Be_Al at the 180° (10-10) domain wall in wurtzite AlN (the zigzag inversion boundary IDB*, charge -1, one defect per 185 Å² of wall) was studied in r2SCAN+rVV10, where its shortest bond of Be (at its best place at the wall) equals 1.81 Å, its Bader charge of Be (at its best place at the wall) equals 1.73 e, its shortest bond of Be (in its preferred domain) equals 1.82 Å and its Bader charge of Be (in its preferred domain) equals 1.73 e.